DFT results

PBEsol ΔSCF on r²SCAN+rVV10 geometries run on α-cristobalite SiO2(101) with 4.9 single silanols per nm², O atom (in C4H10AlO4; bonded to O and Al) of the adsorbed product of the step O-AlMe(OiPr)* + O3 → O-Al(OiPr)(OOOMe)* (earlier: AlMe2(OiPr) monomer binds at O-H and loses Me as CH4), coverage 0.61 per nm² (remark: its lab check passed, but had no case like this; the product may have lower forms; less sure, as electrons probably drifted into a level that the hole pulls down) finished: O 1s XPS binding energy referred to the vacuum level of the surface before adsorption and calibrated to a single measured peak = 538.52 eV, ΔEB(O 1s) relative to the substrate line = 0.58 eV
PBEsol ΔSCF on r²SCAN+rVV10 geometries run on clean (110) surface of molybdenum, N atom (in C6H16NSi; bonded to 2 C and Si) of reacted SiH3(NiPr2) (split into C6H16NSi (on Mo) and H (on Mo)), surface coverage 0.89 nm⁻² (remark: not checked against measurements; other products may be lower) finished: N 1s XPS chemical shift vs. N bonded to 2 C and Si in the free SiH3(NiPr2) molecule, corrected by adding the work function of the surface without the adsorbate = -0.95 eV
transition-state theory on ωB97M-V run on the gas-phase reaction AsH2I → AsH + HI (remark: not checked against measurements; spin-contaminated; the products need a change of spin) finished: log10 k_uni (s⁻¹) in the high-pressure limit at 200 °C = -10.0, log10 k_uni (s⁻¹) in the high-pressure limit at 300 °C = -5.8, log10 k_uni (s⁻¹) in the high-pressure limit at 400 °C = -2.8
rev-vdW-DF2 run on elementary step SiHF3* + * → SiF3* + H* on Rh(211) (remark: this method missed its lab check; the path may rise further; it probably has a faster way to split; only an estimate, as no saddle converged) finished: activation energy from the adsorbed reactant = 0.03 eV, transition-state energy relative to the gas-phase reactant = -0.20 eV
r²SCAN+rVV10 run on m-Hf0.5Zr0.5O2 (011) slab in vacuum (P21/c, 8 cation layers), alternating Hf and Zr planes, 3 O replaced by NH per 38 Å² cell on each surface (remark: not checked against measurements; sensitive to the arrangement of H) finished: layer-averaged bond length for cation layer 7 (layer 1 at the face with the higher vacuum level) = 2.153 Å, layer-averaged bond length for cation layer 8 (layer 1 at the face with the higher vacuum level) = 2.100 Å
r²SCAN+rVV10//rev-vdW-DF2 run on the reaction Al(CH3)2Cl* → Al(CH3)2* + Cl* on Al/Rh-terminated RhAl(110) (remark: this method puts whole depositions too far uphill) finished: reaction energy with each species adsorbed separately = -0.01 eV
LAK on r²SCAN geometries run on amorphous indium zinc oxide with an atomic In:Zn ratio of 1:5, In atom (neighbours O at 2.11, 2.12, 2.17, 2.20 and 2.26 Å; nearest metal In at 3.10 Å; 5.67 Å from the defect) at an O vacancy (charge +1; the missing O was bonded to 3 In; nearest metals In at 1.9 Å, In at 2.2 Å, In at 2.9 Å, Zn at 3.1 Å and Zn at 3.2 Å) (remark: a learned potential made the glass; it may ionize in a larger cell; this form is never the stable one in HSE06) finished: s-projected atomic spin population (PAW sphere) = 0.001 electrons, p component of the local spin magnetization in the PAW sphere = 0.000 electrons, d component of the site-projected spin magnetisation (PAW sphere) = 0.000 electrons
transition-state theory on rev-vdW-DF2//r²SCAN+rVV10 run on native cobalt oxide, modelled as wurtzite CoO(0001) with 5.7 bridging OH/nm², reaction O-H* + Ru(EtCp)2 → O-Ru(EtCp)* + EtCpH (Ru(EtCp)2 = bis(ethylcyclopentadienyl)ruthenium) at a full inhibitor layer of aniline (bound by aniline + OH* → C6H6N* + H2O; 3.6 per nm²), less one molecule per cell,, at a gas pressure of 10 Pa, in a 1.40 nm² simulation cell (remark: not checked against measurements; the reference layer relaxed to a lower form; this method nearly closes the oxide's gap; with estimated vibrations) finished: log10 of the net turnover frequency in s⁻¹ at 150 °C, neglecting competing reactions = -27.7, log10 of the net turnover frequency in s⁻¹ at 250 °C, neglecting competing reactions = -22.6, log10 of the net turnover frequency in s⁻¹ at 350 °C, neglecting competing reactions = -19.1
r²SCAN + one-dimensional multiphonon theory with HSE06 coupling run on InGaZnO4 (space group P2/m, #10), pair made of Al on the Ga site and a missing O atom, ordered-cation cell, O site, neighbours 1 Ga + 3 In, d_avg = 2.15 Å, M = 1 μB (q = +1), M = 0 μB (q = 0), metastable at q = 0 (remark: one charge is never the lowest (negative U); the pair isn't bound at some charges; one charge would lose its carrier to a band; other routes probably dominate; such values missed their lab check badly, and real capture can be far faster) finished: direct multiphonon-emission cross section for valence-band hole capture at 300 K, q = 0 = 3.6e-22 cm²
r2SCAN run on Si substituting for Ni at the metastable form of the coincidence interface of Si-terminated NiSi2(111) with N-terminated TiN(111), substituting on the most compressed Ni site, one antisite atom per 0.88 nm², matched at 7:12 surface cells, rotated by 10.9°, TiN strained by -2.8% and -2.8% (remark: not checked against measurements; an idealized interface, with no sites tried inside the TiN; the clean interface may be only metastable; the antisite atom relaxes over 1 Å off that site) finished: solute binding energy relative to a substitutional site in bulk NiSi2, negative if bound = -0.44 eV
ωB97M-V//ωB97X-D3(BJ) run on gas-phase abstraction Ir(EtCp)(chd) + CH3 → Ir(cyclo[C(CHCH3)CHCHCHCH])(chd) + CH4, chd: 1,3-cyclohexadiene finished: Eckart κ(T) for the highest transition state at T = 100 °C = 8.2, Eckart κ(T) for the highest transition state at T = 200 °C = 3.4, Eckart κ(T) for the highest transition state at T = 300 °C = 2.3, Eckart κ(T) for the highest transition state at T = 400 °C = 1.8
r²SCAN-D4/SMD//B3LYP-D4 run on the aqueous cleavage of the Si-O bond of Si(OH)3-OSiH3 (a cluster model of SiO2) by water (helped by ethylenediamine), 3 further explicit waters, etchant at 1 mol/L, an alternative to the lowest path found, associative path (remark: this method missed its lab check) finished: Gibbs free energy of activation ΔG‡ at 25 °C for the greatest climb from the reactants or any previously reached minimum = 53.6 kJ/mol
HSE06 on r²SCAN+rVV10 geometries run on ZrO2 with the monoclinic P21/c structure, Ca acceptors on 9.38% of the cation sublattice, O-site vacancies (4.69%) providing charge compensation, fully relaxed, single Zr29Ca3O61 SQS (remark: not checked against measurements; the polar phase is strongly distorted) finished: highest occupied energy level vs. that of the polar Pca2_1 polymorph, aligned on the anions = -0.06 eV, conduction band minimum relative to that of the polar Pca21 phase (aligned at the anions) = 0.07 eV
rev-vdW-DF2//r²SCAN+rVV10 run on F-terminated m-HfO2(-111) (18.3 F nm⁻²), reaction Hf* + 4 F* + HBr(g) → Hf vacancy + HfF3Br(g) + HF(g) at a top Hf atom (originally bonded to already come out onto the surface, 6.3 Å from its site, and has 6 F), reconstructed surface, 1.31 nm² cell (remark: r2SCAN+rVV10 missed its lab check on which materials etch; the surface has many rebuilt forms, and lower ones may exist; the surface is metastable, as it has a lower form) finished: overall energy of reaction per atom etched = 2.46 eV
RPBE//rev-vdW-DF2 run on conversion of the SiH2OC(CH3)(CHC(CH3)(O)) adsorbate to acetylacetonate and SiH2 adspecies at the Si-terminated (011) surface of the MnP-type phase of RhSi (unit cell with b < a < c), acac: acetylacetonate (remark: not checked against measurements) finished: reaction energy with each species adsorbed separately = 0.91 eV
TASK run on N vacancy near the interface of pseudomorphic Al0.25Ga0.75N on GaN(0001), depth 0.9 Å in GaN, interface 2 = N-polar (000-1) GaN meeting Al0.25Ga0.75N, 1 Al + 3 Ga nearest neighbours (remark: one site in one model; a metastable level in HSE06; the same calculation in HSE06 missed its lab check) finished: Fermi level position above the GaN VBM where the stable charge state changes between +3 and +2 = 0.21 eV
HSE06 on r²SCAN+rVV10 geometries run on 180° (010) wall between ferroelectric domains of Pca21 orthorhombic Zr0.821Ce0.179O2, wall type with switched tetragonal distortion and zero relative shift of the polar layers, equivalent locally to Pbca, one random distribution of the cations, 168 sites in the model (remark: not checked against measurements) finished: domain wall formation energy per unit area = 13 mJ/m², mean barrier for the wall to move one step, held flat (with oxygen crossing the cation plane) = 302 mJ/m²
rev-vdW-DF2//r²SCAN+rVV10 run on initially clean Cu(111) after adsorption of 27.3 H atoms per nm², reaction 1/2 H2(g) → H(surface), surface area of 0.66 nm² per cell (remark: r2SCAN+rVV10 missed its lab check; a rebuilt layer, which a real surface needn't reach) finished: integral reaction energy at this coverage, averaged from zero coverage = 0.09 eV, incremental reaction energy, averaged from 18.2 per nm² up to this coverage = 0.45 eV
r²SCAN-D4//ωB97X-D3(BJ) run on gas-phase dissociative ionization e⁻ + SiH3(nBu) → SiH3 + nBu⁺ (rearranged) + 2 e⁻ (remark: not checked against measurements) finished: thermochemical onset at 0 K = 10.37 eV
r²SCAN+rVV10 run on short-circuited MIM structure (insulator: wurtzite GaN(0001), electrodes: MoSi2(110)), 8 cation planes thick, tetragonal MoSi2 strained to fit the film, single domain, at the interface that the polarization points away from (remark: not checked against measurements; the electrode is strained by up to 5.8%; an electrode reconstructed; an interface reacted) finished: N_contacts/A for N(film)–Si(electrode) = 6.3 per nm², minimum distance between N in the film and Si in the electrode = 1.79 Å, avg. contact length, film N to electrode Si = 1.81 Å, N_contacts/A for N(film)–Mo(electrode) = 5.1 per nm², minimum distance between N in the film and Mo in the electrode = 2.32 Å, avg. contact length, film N to electrode Mo = 2.34 Å
harmonic transition-state theory on optB88-vdW//rev-vdW-DF2 run on SiBr3I* → SiBr3* + I* on the Si-terminated TaSi2(10-12) surface (remark: the same calculation in rev-vdW-DF2 missed its lab check on barriers; the surface itself rearranges) finished: log10(k_rev/s⁻¹) at 300 °C, per site at unit coverages = -2.1
r2SCAN run on amorphous In-Ga-Zn oxide (In:Ga:Zn = 5:1:6), In atom (bonded to 5 O at 2.05 to 2.44 Å), defect-free, quenched sample 2 (remark: such values missed their lab check, which had only other elements; a learned potential made the glass) finished: quadrupole coupling constant C_Q of ¹¹⁵In = 256 MHz, electric field gradient asymmetry parameter = 0.43
PBE0-D3(BJ)/SMD//B3LYP-D4 with no outer waters run on aqueous conversion of [MoO2(H2PO4)2(OH)(H2O)]⁻ (distorted octahedral, singlet, ligand bound by 2 phosphoryl O, protonated at phosphoryl O ×4) to [MoO2(HPO4)(H2PO4)(H2O)]⁻ (octahedral, singlet, ligand bound by 3 phosphoryl O, protonated at phosphoryl O ×3), balanced by liquid water; ligand, in any protonation state: phosphate (remark: not checked against measurements) finished: ΔG⦵ at 25 °C = -6.0 kJ/mol
r2SCAN run on single oxygen vacancy with an added NH unit near the amorphous Al2O3/amorphous InGaZnO4 heterointerface, in the amorphous InGaZnO4, 0.2 Å away from interface 1 (remark: one site in one model; a metastable level in HSE06; the glass itself may hold the carrier; includes a wider rearrangement of the stack; the same calculation in HSE06 missed its lab check) finished: +2/+1 CTL referenced to the VBM of amorphous InGaZnO4 = 1.18 eV